Formula, Space group, Method, m_h* (harmonic average over directions) [m₀]
SnZrHfS₆, R-3, SOGGA11, 1.185